Computed values

crystal  symmetry  system  method  volume per atom [Å³ per atom]
Pt2Al3  P-3m1  uniaxial [0001] strain of -2.4%  rMS-RPBEl  15.9